Calculated properties

## tetragonal Th3Si2 (P4/mbm, No. 127), -1% biaxial strain in the (100) plane
r2SCAN+SOC results
density of states within about 0.2 eV of the Fermi level: 0.748 states/eV per atom

## orthorhombic AgCu5Pb2 (Amm2, No. 38)
RPBE results
density of states within about 0.2 eV of the Fermi level: 0.305 states/eV per atom

## monoclinic Fe3Rh3AsP2 (Pm, No. 6)
DFT (PBE) results
density of states within about 0.2 eV of the Fermi level: 0.689 states/eV per atom
spin polarisation near the Fermi level: -76.37 %
largest spin moment on one atom: 2.413 μB

## TiTe2, isolated sheet
DFT (PBE) results
density of states within about 0.2 eV of the Fermi level: 0.476 states/eV per atom
mean in-plane Young's modulus of the sheet: 41.04 N/m

## NbSSe, isolated sheet, +4.5% uniaxial strain in its plane, at right angles to a shortest lattice vector
DFT (LDA) results
density of states within about 0.2 eV of the Fermi level: 0.910 states/eV per atom
energy relative to the unstrained cell: 17.55 meV/atom
uniaxial stress, positive in tension: 3.983 N/m

## monoclinic In3AgSn (Cm, No. 8)
DFT (PBEsol) results
density of states within about 0.2 eV of the Fermi level: 0.414 states/eV per atom

## LiInPtSn (F-43m)
WC results
density of states within about 0.2 eV of the Fermi level: 0.275 states/eV per atom
mean Fermi velocity: 8.461 10⁵ m/s

## orthorhombic CrGeTe2 (Pnnm, No. 58), +0.8% biaxial strain in the (001) plane
DFT (PBE) results
density of states within about 0.2 eV of the Fermi level: 0.260 states/eV per atom
spin polarisation near the Fermi level: 97.76 %
largest spin moment on one atom: 3.449 μB
energy relative to the unstrained cell: 0.595 meV/atom
mean in-plane stress, positive in tension: 0.595 GPa

## trigonal NbTaSeTe3 (P3m1, No. 156)
DFT (LDA) results
density of states within about 0.2 eV of the Fermi level: 1.008 states/eV per atom

## monoclinic Ti3IrSi4 (Pm, No. 6), +1.6% biaxial strain in the (001) plane, other dimensions held
DFT (PBEsol) results
density of states within about 0.2 eV of the Fermi level: 0.566 states/eV per atom
energy relative to the unstrained cell: 8.366 meV/atom
mean in-plane stress, positive in tension: 5.984 GPa

## tetragonal LaBiTi2O6 (P4/mmm, No. 123), on the lattice of LaBiAl2O6
DFT (PBE) results
density of states within about 0.2 eV of the Fermi level: 0.525 states/eV per atom

## L10 PdZn (P4/mmm), +2% uniaxial strain along [100], other dimensions held
DFT (PBE) results
density of states within about 0.2 eV of the Fermi level: 0.246 states/eV per atom
mean Fermi velocity: 9.753 10⁵ m/s
energy relative to the unstrained cell: 3.697 meV/atom
uniaxial stress, positive in tension: 4.010 GPa

## PbSrNb2O6 (P4/mmm), +2.4% biaxial strain in the (001) plane
DFT (PBE) results
density of states within about 0.2 eV of the Fermi level: 0.334 states/eV per atom
energy relative to the unstrained cell: 15.17 meV/atom
mean in-plane stress, positive in tension: 7.436 GPa

## rhombohedral Zr5C2N3 (R-3m, No. 166), +2.4% biaxial strain in the (0001) plane
r2SCAN+rVV10 results
density of states within about 0.2 eV of the Fermi level: 0.235 states/eV per atom

## monoclinic Cu3Zn2Al5 (Cm, No. 8)
DFT (r2SCAN) results
density of states within about 0.2 eV of the Fermi level: 0.234 states/eV per atom

## hexagonal Pt2Si, -4.5% biaxial strain in the (0001) plane, other dimensions held
rev-vdW-DF2 results
density of states within about 0.2 eV of the Fermi level: 0.200 states/eV per atom